DFT results

Q: What does DFT-r2SCAN give for interstitial H next to interstitial H in rutile TiO2 [P42/mnm] (charge +2) (remark: such values missed their lab check, which had only other elements)?
A: The initial-state Ti 2p core-level binding energy shift relative to the pristine crystal for an atom 1.8 Å from the defect center is -0.20 eV, the initial-state Ti 2p core-level binding energy shift relative to the pristine crystal for an atom 2.2 Å from the defect center is -0.19 eV and the initial-state Ti 2p core-level binding energy shift relative to the pristine crystal for an atom 2.7 Å from the defect center is -0.02 eV.